Computed values

## Zr3Co6AlIn2 (Immm)
r2SCAN results
average distance between In and its 8 nearest neighbours: 2.716 Å

## Mg3Hf3Cu3Zn2In (No. 44)
PBEsol results
average distance between In and its 8 nearest neighbours: 2.864 Å